compound, symmetry, theory, refractive index n (λ → ∞), optical dielectric constant, RI at 589 nm, birefringence in the long-wavelength limit, birefringence Δn at 589 nm, lowest photon energy with direct absorption coefficient α_dir ≥ 1 μm⁻¹ [eV]
RbTl2USe4, P2/m, r²SCAN+rVV10 shifted to the HSE06 gap, 2.84, 8.06, 3.12, 0.559, 0.530, 1.20